First-principles data

Compound & System & Theory & Remark & Energy (enthalpy) relative to AbbA BccB stacking [meV per unit cell] & Interlayer gap Δz between the interfacial atomic planes [Å] \\
\hline
parallel bilayer of InSe in AbbA AbbA stacking & under a vertical pressure of 2 GPa, sites lettered from the bottom, anions in capitals & rev-vdW-DF2 & not checked against measurements; sensitive to the choice of valence shells & 221.20 & 3.456 \\